DFT results

CdO in P63/m, (0001) surface, 7.4 Å film / PET-OMat-S (machine-learned potential) / surface energy 0.55 J/m2; vs measured: CdO (Fm-3m): mean surface energy 0.5 J/m² (rough surface enthalpy from heat of dissolution of powder, heat of solution calorimetry)
calcium indium gallium nitride (Ca2InGaN2) in No. 99 / HSE06 / calculated band gap 0.00 eV
V4MoPt5 intermetallic in No. 123 / r2SCAN / energy of formation -0.55 eV/atom
PtTiSTe3 in No. 156, P_S defect, 1 in every 4 substituted / SevenNet-0 (machine-learned potential) (remark: doubtful: it includes the strain energy of another functional's geometry) / substitution energy 1.23 eV
chalcopyrite ZnSiAs2 / GLLB-SC / hole mass (harmonic mean over directions) 0.201 m_e
scandium thallium selenide (ScTlSe2) in No. 166 / GW (G0W0 from r²SCAN) / calculated band gap 1.16 eV
lanthanum yttrium sulfide (La3Y5S8) in No. 166, Te_S defect (next to 2 La and 4 Y), 1 in every 16 substituted / r2SCAN / substitution energy 1.84 eV
YZr4Ru5 in P4/mmm, (110) surface, 9.2 Å film / r2SCAN / calculated band gap 0.00 eV
titanium niobium germanide (TiNb5Ge2) in No. 38 / HSE06 / density of states within about 0.4 eV of the Fermi level 0.522 states/eV per atom / energy of mixing from Ti3Ge and Nb3Ge in the Cmcm structure 31.45 meV/atom
Ca3Cu4 intermetallic in No. 148, neutral N_i defect, 28-atom cell, Cu-rich growth conditions / rev-vdW-DF2 (remark: doubtful: it includes the strain energy of another functional's geometry) / defect formation energy -0.65 eV
pyrite-type RhO2 (110) surface, thickness t = 3.4 Å / mBEEF / calculated band gap 0.00 eV
manganese aluminum silicide (Mn3Al2Si3) in No. 2 / r2SCAN / density of states within about 0.4 eV of the Fermi level 0.378 states/eV per atom / spin polarisation near the Fermi level -73.07 % / largest spin moment on one atom 1.399 μB
VTi3C2N2 (010) surface in No. 8, thickness t = 7.4 Å / PBEsol / calculated band gap 0.00 eV
BaSn3, (0001) film, about 8 Å thick, with Ga for the outermost Sn / LDA / calculated band gap 0.00 eV
Al2B4N5P in No. 1, S_N defect (site 2 of 3), 1 in every 15 substituted / r2SCAN / net spin moment of the cell 1 μB / largest spin moment on one atom 0.232 μB
YPdGe2 in C2/m, Pt substituting for Pd, 1 in 8 / HSE06 (remark: doubtful: the cells may differ in a second way, such as a distortion that only some of them made, so their differences needn't come from the stated change) / substitution energy -0.53 eV